optB86b-vdW on r2SCAN geometries run on Ta4N5 (space group I4/m, #87), Ni_i defect (remark: not checked against measurements) finished: solution energy (against bulk Ni) = 1.89 eV
r2SCAN+rVV10 on r2SCAN geometries run on interstitial Rh in amorphous AlN, q = +2, midgap Fermi level, mean over the most stable site in each supercell (remark: not checked against measurements; a learned potential made the glass; charge or spin leaves the guest in some cells) finished: solution energy (against bulk Rh) = 3.38 eV, solution energy (against a free Rh atom) = -2.41 eV
r²SCAN run on niobium(IV) carbide (space group Fm-3m, #225), Pt_C defect (remark: not checked against measurements) finished: solution energy (against bulk Pt and diamond) = 3.21 eV
RPBE on rescaled r2SCAN geometries run on titanium silicocarbide (space group P6_3/mmc, #194), O at a vacancy trap on the C sublattice, O adjacent to 6 Ti, relative to the defect-free crystal and gas-phase O2, pure C as reservoir for the removed C (remark: not checked against measurements) finished: solution energy (without zero-point energy) = -2.93 eV, solution energy (with zero-point energy from r2SCAN) = -2.90 eV
PBE0-D3(BJ) on r2SCAN+rVV10 geometries run on amorphous phase of HfO2, one triplet O2 molecule, at the minimum-energy site of one simulation cell, centre 2.48 Å from the closest atom of the guest-free glass, closest contact O···Hf = 2.45 Å (remark: not checked against measurements; a learned potential made the glass; the search can miss sites where the gas takes an electron or reacts) finished: solution energy (from the free gas, negative if bound) = 0.67 eV
optB86b-vdW on r2SCAN geometries run on tungsten mononitride (space group Pm-3m, #221), vanadium interstitial defect (remark: not checked against measurements) finished: solution energy (against bulk V) = -1.66 eV
r2SCAN on r2SCAN+rVV10 geometries run on amorphous phase of GeS2, one Cl2 molecule, at the minimum-energy site of one simulation cell, centre 3.68 Å from the closest atom of the guest-free glass, closest contact Cl···S = 2.65 Å (remark: not checked against measurements; a learned potential made the glass; for the intact gas, which may also react with the glass) finished: solution energy (from the free gas, negative if bound) = -0.39 eV
rev-vdW-DF2 on r2SCAN+rVV10 geometries run on amorphous phase of As2Se3, one N2 molecule, at the minimum-energy site of one simulation cell, centre 2.84 Å from the closest atom of the guest-free glass, closest contact N···Se = 3.15 Å (remark: not checked against measurements; a learned potential made the glass) finished: solution energy (from the free gas, negative if bound) = -0.03 eV